Calculated properties

1. diamond cubic Si [Fd-3m], interstitial Fe next to interstitial H, charge 0, spin 3/2, about Cs symmetry, nucleus: Si with 4 Si at 2.34 to 2.35 Å, 4.83 Å from the atom with the most spin: DD-PBE0 on HSE06 geometries (remark: the isotropic part lacks core polarization) isotropic ²⁹Si hyperfine coupling a -11.1 MHz, axial ²⁹Si hyperfine coupling b (A∥ = a + 2b) -1.87 MHz
2. gas-phase ligand exchange Ir(MeCp)(cod) + AlH3 → IrH(cod) + AlH2(MeCp), cod: 1,5-cyclooctadiene: transition-state theory with Eckart tunneling on ωB97M-V//ωB97X-D3(BJ) (remark: not checked against measurements; in ωB97M-V at 300 °C it's limited by the products' separation, so only an upper bound; one step's saddle wasn't found in DFT) log10 of the rate constant in cm³ molecule⁻¹ s⁻¹ (100 °C, high-pressure limit) -27.8, log10 of the rate constant in cm³ molecule⁻¹ s⁻¹ (200 °C, high-pressure limit) -23.2, log10 of the rate constant in cm³ molecule⁻¹ s⁻¹ (300 °C, high-pressure limit) -20.2, log10 of the rate constant in cm³ molecule⁻¹ s⁻¹ (400 °C, high-pressure limit) -18.2
3. (2×2)-O/Ru(0001) (0.25 ML, hcp hollow), C atom (bonded to H, O and 2 C) of intact adsorbed iPrOH, coverage 0.99 per nm²: r2SCAN ΔSCF on r2SCAN+rVV10 geometries core-level C 1s binding energy (from the Fermi level, calibrated to one measured line) 286.44 eV
4. amorphous In-Ga-Zn oxide (In:Ga:Zn = 2:1:1), H atom (of a hydroxyl; nearest O at 1.006 and 1.60 Å; its O has Zn at 1.97 Å (which has 4 O), Zn at 2.02 Å (4 O), In at 2.24 Å (6 O)) at interstitial H (charge +1; as a hydroxyl; nearest metals Zn at 2.2 Å, Ga at 2.4 Å, Zn at 2.4 Å, In at 2.6 Å and In at 2.8 Å): LAK on r2SCAN geometries (remark: such values missed their lab check, which had only other elements; a learned potential made the glass) quadrupole coupling C_Q of ²H 0.169 MHz, field-gradient asymmetry η 0.08
5. an extra Mg atom in organosilicate glass (SiCOH) with one methyl group to each Si, charge +2, Fermi level at mid-gap, mean over cells' lowest sites: HSE06 on r2SCAN geometries (remark: not checked against measurements; the glass is a bond-switching model) solution energy (against a free Mg atom) -0.89 eV
6. B11 TiAu [P4/nmm], r2SCAN structure: LAK mean Fermi velocity 4.89 ×10⁵ m/s
7. the gas-phase dissociative electron attachment e⁻ + GaMeBr2 → GaMeBr⁻ + Br: B2GP-PLYP-D3(BJ)//ωB97X-D3(BJ) (remark: not checked against measurements) thermochemical threshold energy at 0 K 1.86 eV
8. gaseous Si(GeH3)Cl3, name: trichloro(germyl)silane: binary-encounter-Bethe (BEB) theory on Hartree-Fock orbitals with an ωB97M-V threshold (remark: not checked against measurements) peak total electron-impact ionization cross section 15.8 Å², electron energy at the peak of the ionization cross section 68 eV
9. reaction Rh(Me-amd)(CO)2* + H* → Rh(CO)2* + HMe-amd* on Si-terminated MnP-type RhSi(011) (axes b < a < c), HMe-amd: N,N'-dimethylacetamidine, Me-amd: N,N'-dimethylacetamidinate: rev-vdW-DF2 Rh-N distance in the transition state (breaking bond) 2.33 Å, N-H distance in the transition state (forming bond) 1.64 Å, magnitude of the transition state's imaginary frequency (rigid slab) 146 cm-1, net Bader charge on the adsorbate in the transition state -0.79 e, zero-point correction to the forward barrier -0.05 eV
10. amorphous InGaZnO4 (cooled at 3 K/ps), Zn atom (neighbours O at 1.91, 2.09 and 2.09 Å; H at 1.60 Å; nearest metal Ga at 2.82 Å; 1.6 Å from the defect) at an O vacancy holding one H (charge -1; as H on metal; the missing O was bonded to 2 In and 1 Zn; nearest metals In at 1.8 Å, In at 1.8 Å, Zn at 2.0 Å, Ga at 3.0 Å and Ga at 3.4 Å): LAK on r2SCAN geometries (remark: such values missed their lab check; a learned potential made the glass; metals trap two of the electrons, and in HSE06 such forms are almost never as stable as charge +1) quadrupole coupling C_Q of ⁶⁷Zn 27.4 MHz, field-gradient asymmetry η 0.59
11. monoclinic MoOF$_4$ [P2$_1$/c]: r2SCAN+rVV10//rev-vdW-DF2 (remark: not checked against measurements; has imaginary modes) harmonic enthalpy of formation at 298 K (from solid Mo and O2 gas at 1 bar and F2 gas at 1 bar) -2.615 eV/atom
12. non-crystalline Ga-Zn oxide of metal composition Ga:Zn = 1:5, O atom (neighbours Ga at 1.84 Å (which has 3 O), Zn at 1.98 Å (4 O), Zn at 2.01 Å (4 O), Zn at 2.26 Å (5 O); 2.86 Å from the defect) at an O vacancy (charge 0; the missing O was bonded to 2 Ga and 1 Zn; nearest metals Ga at 1.4 Å, Ga at 1.6 Å, Zn at 1.7 Å, Zn at 3.3 Å and Zn at 3.4 Å): LAK ΔSCF on r2SCAN geometries (remark: not checked against measurements; a learned potential made the glass) core-level O 1s binding-energy shift (relative to its element's mean in the defect-free film) -0.24 eV
13. AuCu3-type LaPb$_3$, r2SCAN structure: HSE06 product ρλ of resistivity and mean free path (constant mean free path) 10.7 ×10⁻¹⁶ Ω m²
14. substrate-free Hf$_{0.5}$Zr$_{0.5}$O$_2$ film with a thickness of 8 cation layers, cut parallel to the (011) plane of the polar Pca21 crystal, polar axis c, Hf and Zr in alternate planes, with 1 × (O replaced by NH) on each face per 37 Å² cell, faces named by its polarization as cut: PBEsol on r2SCAN+rVV10 geometries (remark: not checked against measurements; the film left that phase as it relaxed, and what it became depends on the search) excess energy per surface area (mean of both faces, relative to the crystal and free NH3 and H2O at 0 K) 1.753 J/m², energy relative to the bulk monoclinic (P21/c) phase and free NH3 and H2O at 0 K 567.9 meV per cation
15. Ca$_3$Ti$_2$O$_7$ in the Ruddlesden-Popper structure, (001) film at 0% biaxial strain, space group Cmc21: DD-PBE0 on r2SCAN+rVV10 geometries (remark: not checked against measurements) calculated band gap 4.22 eV
16. a-In–Ga–Zn–O with cation ratio In:Ga:Zn = 1:1:4, Zn atom (bonded to 4 O; 3.43 Å from the defect) at an O vacancy (charge 0; the missing O was bonded to 1 Ga and 2 Zn; nearest metals Ga at 1.5 Å, Zn at 1.7 Å, Zn at 1.7 Å, Zn at 3.4 Å and Zn at 3.4 Å): r2SCAN (remark: not checked against measurements; a learned potential made the glass; with the core hole its sign may differ) initial-state Zn 1s binding-energy shift (relative to its element's mean in the defect-free film) -0.05 eV, initial-state Zn 1s binding-energy shift (relative to the same atom without the defect) 0.04 eV
17. TaN [P-6m2], free-standing 0.72 nm thick (0001) film, 5 atomic layers, both faces Ta-terminated, 300 K, current along [11-20], by projection on atomic spheres: r2SCAN (remark: magnetic here, unlike the bulk, perhaps spuriously; functionals differ widely on its moments; another spin state competes) share of the ballistic conductance (layer 1 from the top, Ta) 45.2 %, share of the ballistic conductance (layer 2 from the top, N) 1.6 %, share of the ballistic conductance (layer 3 from the top, Ta) 6.3 %
18. interstitial O near the interface of amorphous HfO2 on amorphous InGaZn4O7, 4.3 Å into the amorphous HfO2 from interface 1, bonded to 2 Hf + 1 O at charge +2, bonded to 3 Hf at charge -2: r2SCAN (remark: one site in one model; shallow levels aren't counted) stable charge with the Fermi level at the VBM of amorphous InGaZn4O7 2 e, stable charge with the Fermi level at the CBM of amorphous InGaZn4O7 -2 e
19. iridium thermal ALD on the Ir(111) surface by alternating IrCl(CO)3 and (CH3)2NNH2 pulses, doses: 10 Pa for 2 s then 100 Pa for 10 s, with 5 s purges: a mean-field microkinetic model on r2SCAN+rVV10//rev-vdW-DF2 (worse than guessing on published processes) (remark: this model missed its lab check; the model has no sink for the precursor's carbon, so any that stays limits growth; no sign that the precursor is stable) highest temperature of the ALD window (scanned from 50 to 400 °C) 250 °C
20. polar orthorhombic (Pca21) HfO2 with Co on 6.25% of the cation sites and compensating vacancies on 3.12% of the O sites, stress-free, one quasi-random Hf30Co2O62 cell, uniform polarization reversal through the tetragonal structure: r2SCAN (remark: not checked against measurements) energy of the reversed state relative to the start, with the dopants left in place 18.9 meV per formula unit, spontaneous polarization (half the charge switched along c) 44.6 μC/cm²
21. overlayer of CH on the TiSi$_2$(131) slab terminated by both Si and Ti atoms (Strukturbericht C54, bulk axes a < b < c), 1.11 nm² cell: rev-vdW-DF2 (remark: the surface itself rearranges) work function (10.9 per nm²) 3.83 eV, mean Bader charge per adsorbate (10.9 per nm²) -1.77 e
22. IrSi [Pnma], free-standing 0.58 nm diameter [010] nanowire, 6 atoms per repeat, as Ir3Si3, 300 K, current along the wire: PBEsol on rescaled r2SCAN geometries (remark: not checked against measurements; its moments gain little, and may vanish with more k-points) ballistic conductance 2.15 G₀, ballistic conductance per cross-sectional area 0.642 ×10¹⁵ S/m², ratio to the bulk's ballistic conductance per area 0.926, ratio to the bulk's conductivity (at the same constant relaxation time) 0.719, share of the ballistic conductance in the majority spin channel 52 %
23. adsorbed cyclo-C(CH$_2$CH$_3$)CH$_2$CH$_2$CHCHCH on the (321) surface of molybdenum: r2SCAN+rVV10//rev-vdW-DF2 (remark: the same calculation in rev-vdW-DF2 missed its lab check on binding energies) harmonic free energy of adsorption at 10 Pa (200 °C) -2.03 eV, harmonic free energy of adsorption at 10 Pa (300 °C) -1.73 eV, harmonic free energy of adsorption at 10 Pa (400 °C) -1.43 eV
24. gas-phase elimination of atomic chlorine from SnClI$_3$⁺ yielding SnI$_3$⁺: ωB97M-V//ωB97X-D3(BJ) (remark: not checked against measurements) dissociation energy at 0 K 1.75 eV
25. Ge-substituted Pca2₁ Hf$_{0.5}$Zr$_{0.5}$O$_2$, 6.25% of cation sites, (001) film at -2% biaxial strain, one quasi-random Hf15Zr15Ge2O64 cell, single domain, axis 1 the long one and 3 along the polarization as counted from fluorite: r2SCAN+rVV10 (remark: not checked against measurements) piezoelectric constant e33 -1.16 C/m², piezoelectric constant e31 -1.55 C/m², piezoelectric constant e32 -1.95 C/m², piezoelectric constant e15 -0.19 C/m², piezoelectric constant e24 0.83 C/m²
26. orthorhombic Sc$_4$NCl$_6$ [Pbam], r2SCAN structure, axes c < a < b: LAK ballistic conductance per area (across the (001) plane) 0.313 ×10¹⁵ S/m², ballistic conductance per area (across the (100) plane) 0.0403 ×10¹⁵ S/m², ballistic conductance per area (across the (010) plane) 0.0401 ×10¹⁵ S/m², ballistic conductance per area (across the (110) plane) 0.0402 ×10¹⁵ S/m², ballistic conductance per area (across the (101) plane) 0.300 ×10¹⁵ S/m², ballistic conductance per area (across the (011) plane) 0.301 ×10¹⁵ S/m²
27. amorphous In-Zn oxide (In:Zn = 1:1), O atom (neighbours In at 2.06 Å (which has 5 O), In at 2.14 Å (5 O), In at 2.19 Å (6 O); 3.16 Å from the defect) at an O vacancy (charge 0; the missing O was bonded to 3 In and 1 Zn; nearest metals In at 2.0 Å, In at 2.4 Å, Zn at 2.6 Å, In at 2.8 Å and Zn at 3.4 Å), 1 eV broadening, energy scale calibrated to ZnO's measured peak: LAK with a full core hole on r2SCAN geometries (remark: not checked against measurements; a learned potential made the glass) peak cross-section of the O K-edge absorption (1st of 3 peaks) 0.92 Mb, peak cross-section of the O K-edge absorption (2nd of 3 peaks) 0.75 Mb, peak cross-section of the O K-edge absorption (3rd of 3 peaks) 0.39 Mb
28. gaseous Nb(CH3)3Cl2, 10 Pa in 100 Pa of N2: unimolecular rate theory on ωB97M-V//PBE0-D3(BJ) (remark: this method missed its lab check on main-group rates; faster routes may be missing) log10 of an upper bound on the total one-step unimolecular decomposition rate in s⁻¹ (100 °C) -7.1, log10 of an upper bound on the total one-step unimolecular decomposition rate in s⁻¹ (200 °C) -1.5, log10 of an upper bound on the total one-step unimolecular decomposition rate in s⁻¹ (300 °C) 2.0, log10 of an upper bound on the total one-step unimolecular decomposition rate in s⁻¹ (400 °C) 4.1, temperature at which an upper bound on the total one-step unimolecular decomposition rate reaches 0.01 s⁻¹ 190 °C
29. reaction Ni(Cp)* → Ni* + (Cp)* on Ni/Si-terminated NiSi(111): r2SCAN+rVV10//rev-vdW-DF2 (remark: this method puts whole depositions too far uphill) reaction energy (each species adsorbed separately) -0.38 eV
30. gaseous GaCl2(OSiMe3)⁺, doublet, cation of: dichloro(trimethylsiloxo)gallium: ωB97X-D3(BJ) Hirshfeld charge on the Ga atom 0.65 e, least positive Hirshfeld charge on one Cl atom -0.13 e, most positive Hirshfeld charge on one Cl atom -0.10 e, Hirshfeld charge on the trimethylsiloxo ligand 0.58 e, Hirshfeld spin population on the Ga atom 0.00, Hirshfeld spin population on each Cl atom 0.00
31. bixbyite In2O3 [Ia-3], P on O's site, charge +1, atom: P with 1 O at 1.70 Å and 3 In at 2.34 to 2.53 Å, part of the defect: HSE06 ΔSCF on r2SCAN geometries (remark: such values missed their lab check, which had only other elements) core-level P 2p binding-energy shift (relative to P on In's site at charge +2) -4.70 eV
32. O dangling bond (backed by one Si) near the interface of SiO2 on the polar faces of 4H-SiC, 3.3 Å into the amorphous SiO2 from interface 1, the Si face, (0001), of 4H-SiC against SiO2, total charge 0, reaction: O-H → bare O + H on a nearby anion: HSE06 (remark: one path at one site in one model; not checked against measurements) forward barrier 2.64 eV